Computed values

DFT-PBEsol run on tetragonal ordered Sn₀.₆₂₅Ge₀.₃₇₅O (I4mm) finished: onset of strong absorption (10 per μm) = 2.260 eV, reflectance at 589 nm = 33.15 %, refractive index at 589 nm = 3.695, extinction coefficient at 589 nm = 0.257, refractive index at 193 nm = 1.574, extinction coefficient at 193 nm = 1.264
DFT-PBEsol run on YMoN3 (Ama2) finished: onset of strong absorption (10 per μm) = 1.954 eV, refractive index at 589 nm = 3.614, refractive index at 193 nm = 2.138, extinction coefficient at 193 nm = 1.790
hybrid DFT (HSE06) run on Zn3HgSe2Te2 (Amm2), on the lattice of Cd3HgSe2Te2 finished: onset of strong absorption (10 per μm) = 2.360 eV, reflectance at 589 nm = 25.11 %, refractive index at 589 nm = 2.970, extinction coefficient at 589 nm = 0.320, refractive index at 193 nm = 1.797, extinction coefficient at 193 nm = 1.552
DD-RSH-CAM run on AlNbF8 (Amm2) finished: onset of strong absorption (10 per μm) = 11.19 eV, reflectance at 589 nm = 2.706 %, refractive index at 589 nm = 1.394, extinction coefficient at 589 nm = 0.000, refractive index at 193 nm = 1.442, extinction coefficient at 193 nm = 0.000
B1WC run on orthorhombic In₅Sb₃S₃ (Pmm2) finished: onset of strong absorption (10 per μm) = 2.219 eV, reflectance at 589 nm = 29.33 %, refractive index at 589 nm = 3.313, extinction coefficient at 589 nm = 0.387, refractive index at 193 nm = 1.392, extinction coefficient at 193 nm = 2.095
PBEsol+D3(BJ) run on rhombohedral CsICl₆ (R-3) finished: onset of strong absorption (10 per μm) = 2.450 eV, reflectance at 589 nm = 25.00 %, refractive index at 589 nm = 3.000, extinction coefficient at 589 nm = 0.001, refractive index at 193 nm = 1.344, extinction coefficient at 193 nm = 0.000
TASK run on wurtz-stannite Cu₂CdSiSe₄ finished: onset of strong absorption (10 per μm) = 2.886 eV, reflectance at 589 nm = 22.58 %, refractive index at 589 nm = 2.803, extinction coefficient at 589 nm = 0.141, refractive index at 193 nm = 2.208, extinction coefficient at 193 nm = 1.485
DFT-PBEsol run on orthorhombic CdAlF₅ (cadmium aluminum fluoride) (Immm) finished: onset of strong absorption (10 per μm) = 6.124 eV, reflectance at 589 nm = 3.629 %, refractive index at 589 nm = 1.471, extinction coefficient at 589 nm = 0.000, refractive index at 193 nm = 1.641, extinction coefficient at 193 nm = 0.206
DFT (r2SCAN) run on B1 zinc monosulfide finished: onset of strong absorption (10 per μm) = 2.936 eV, reflectance at 589 nm = 27.95 %, refractive index at 589 nm = 3.244, extinction coefficient at 589 nm = 0.000, refractive index at 193 nm = 1.808, extinction coefficient at 193 nm = 2.428 [lab value: ZnS (phase not stated): refractive index = 2.4 (approximate)]
SOGGA11 run on Zr2N2Te (Immm) finished: onset of strong absorption (10 per μm) = 2.299 eV, reflectance at 589 nm = 35.22 %, refractive index at 589 nm = 3.914, extinction coefficient at 589 nm = 0.140, refractive index at 193 nm = 2.162, extinction coefficient at 193 nm = 1.564
DFT (r2SCAN) run on stannite CZSiS (I-42m) finished: onset of strong absorption (10 per μm) = 2.972 eV, reflectance at 589 nm = 23.61 %, refractive index at 589 nm = 2.889, extinction coefficient at 589 nm = 0.054, refractive index at 193 nm = 2.408, extinction coefficient at 193 nm = 1.490
evGW@r2SCAN run on monoclinic Y₆ScAlN₈ (yttrium scandium aluminum nitride) (P2/m) finished: onset of strong absorption (10 per μm) = 1.826 eV, reflectance at 589 nm = 28.66 %, refractive index at 589 nm = 3.111, extinction coefficient at 589 nm = 0.737, refractive index at 193 nm = 2.578, extinction coefficient at 193 nm = 1.193
DFT-PBEsol run on rhombohedral CdSnBr₆ (cadmium tin bromide) (R-3), fixed CdOsBr₆ cell finished: onset of strong absorption (10 per μm) = 1.901 eV, reflectance at 589 nm = 24.82 %, refractive index at 589 nm = 2.808, extinction coefficient at 589 nm = 0.663, refractive index at 193 nm = 2.156, extinction coefficient at 193 nm = 1.503
r2SCAN+D3(BJ) run on SbN9 (R-3), at 1 GPa finished: onset of strong absorption (10 per μm) = 3.742 eV, reflectance at 589 nm = 16.98 %, refractive index at 589 nm = 2.402, extinction coefficient at 589 nm = 0.000, refractive index at 193 nm = 1.661, extinction coefficient at 193 nm = 2.061
DFT (LDA) run on β-stannous sulfide, uniaxial strain ∥ [010]: -0.8% finished: onset of strong absorption (10 per μm) = 1.226 eV, reflectance at 589 nm = 56.85 %, refractive index at 589 nm = 5.302, extinction coefficient at 589 nm = 3.071, refractive index at 193 nm = 1.041, extinction coefficient at 193 nm = 2.047 [lab value: unstrained SnS (orthorhombic): refractive index = 3.6 (single crystal, infrared, extrapolated to zero wavelength, excluding lattice and free-carrier parts, infrared reflection)]
hybrid DFT (HSE06) run on orthorhombic ordered Mg₀.₅Cd₀.₅Se (Amm2), biaxially strained by +1% in the (100) plane, cell otherwise fixed finished: onset of strong absorption (10 per μm) = 3.633 eV, reflectance at 589 nm = 15.70 %, refractive index at 589 nm = 2.313, extinction coefficient at 589 nm = 0.001, refractive index at 193 nm = 2.444, extinction coefficient at 193 nm = 1.517
DFT-PBEsol run on tetragonal In₂CS (I-42d), uniaxial strain ∥ [110]: +4.5% finished: onset of strong absorption (10 per μm) = 2.144 eV, reflectance at 589 nm = 30.49 %, refractive index at 589 nm = 3.404, extinction coefficient at 589 nm = 0.442, refractive index at 193 nm = 1.728, extinction coefficient at 193 nm = 1.963
PBE0 run on rhombohedral lutetium sesquitelluride (R-3m) finished: onset of strong absorption (10 per μm) = 3.194 eV, reflectance at 589 nm = 23.26 %, refractive index at 589 nm = 2.863, extinction coefficient at 589 nm = 0.000, refractive index at 193 nm = 2.012, extinction coefficient at 193 nm = 1.970
DFT (r2SCAN) run on monoclinic ordered Ga₀.₄Al₀.₆P (Cm), +1.5% strain along [100], no Poisson relaxation finished: onset of strong absorption (10 per μm) = 3.379 eV, reflectance at 589 nm = 27.10 %, refractive index at 589 nm = 3.171, extinction coefficient at 589 nm = 0.000, refractive index at 193 nm = 1.546, extinction coefficient at 193 nm = 3.023
hybrid DFT (HSE06) run on chalcopyrite silver aluminium diselenide, uniaxial strain ∥ [110]: +1.6% finished: onset of strong absorption (10 per μm) = 3.893 eV, reflectance at 589 nm = 18.36 %, refractive index at 589 nm = 2.500, extinction coefficient at 589 nm = 0.001, refractive index at 193 nm = 2.419, extinction coefficient at 193 nm = 1.603 [lab value: unstrained AgAlSe2 (chalcopyrite, I-42d): refractive index = 2.47]
rev-vdW-DF2 run on skippenite (Bi₂Se₂Te) (R-3m), uniaxial strain ∥ [0001]: +1.2% finished: onset of strong absorption (10 per μm) = 1.144 eV, reflectance at 589 nm = 66.82 %, refractive index at 589 nm = 5.301, extinction coefficient at 589 nm = 4.919, refractive index at 193 nm = 1.111, extinction coefficient at 193 nm = 1.108
HSEsol run on BaAgAlF6 (P312) finished: onset of strong absorption (10 per μm) = 8.147 eV, reflectance at 589 nm = 3.216 %, refractive index at 589 nm = 1.437, extinction coefficient at 589 nm = 0.000, refractive index at 193 nm = 1.543, extinction coefficient at 193 nm = 0.017
r2SCAN+rVV10 run on Pb2HgO2Cl2 (C2/m), +2.4% biaxial strain in the (010) plane, other dimensions held finished: onset of strong absorption (10 per μm) = 3.512 eV, reflectance at 589 nm = 16.36 %, refractive index at 589 nm = 2.358, extinction coefficient at 589 nm = 0.000, refractive index at 193 nm = 2.148, extinction coefficient at 193 nm = 1.219
DFT-PBEsol run on InAl4BN6 (Cm) finished: onset of strong absorption (10 per μm) = 3.630 eV, reflectance at 589 nm = 18.00 %, refractive index at 589 nm = 2.474, extinction coefficient at 589 nm = 0.000, refractive index at 193 nm = 2.554, extinction coefficient at 193 nm = 1.184